Calculated properties

Crystal; Symmetry; Functional; Remark; Magnetic moment [Bohr magnetons per atom]
Sr3SnSe4; Pmn21; r²SCAN; -; 0.0
Mn(PF6)F; Imma; r²SCAN+U; -; 0.0
Rh4GeTe7; R3; optB86b-vdW; -; 0.0
Eu3Be3AsP2; P-62m; r²SCAN+rVV10; -; 2.5
AgAuP2O6; Cm; PBE; -; 0.0
KTlF4; I41/amd; r²SCAN; -; 0.0
Sr2UF8; I4/mmm; r²SCAN+U; the magnetic order is undecided; 0.2
tellurium dibromide (TeBr2); P21/c; rev-vdW-DF2; -; 0.0